First-principles data

Mn at the (21-31) twin boundary in hcp Ru, 1.07 solute atoms per nm²
functional: DFT (r2SCAN)
remark: this method missed its lab check
segregation energy from its most stable site in bulk Ru (negative if bound) (most stable site): -0.38 eV

N diffusion along the coincidence interface of Ru(0001) with β-Si3N4(0001), matched at 25:3 surface cells, rotated by 30°, Si3N4 strained by 2.6% and 2.6%
functional: DFT (r2SCAN)
remark: this method missed its lab check; an idealized interface
segregation energy from its most stable site in bulk Ru (negative if bound): -2.44 eV

N diffusion along the coincidence interface of Ru(0001) with TiN(001), domain-matched at 16:11 surface unit cells, 4.3° twist, TiN carrying strains of 3.1% and -0.2%
functional: RPBE
remark: the same calculation in r2SCAN missed its lab check; an idealized interface
segregation energy from its most stable site in bulk Ru (negative if bound): -1.22 eV

B diffusion along the coincidence interface of Ru(0001) with Ta-terminated WC-type TaN(0001), domain-matched at 16:13 surface unit cells, 13.9° twist, TaN carrying strains of 2.2% and 2.2%
functional: RPBE
remark: the same calculation in r2SCAN missed its lab check; an idealized interface
segregation energy from its most stable site in bulk Ru (negative if bound): -1.59 eV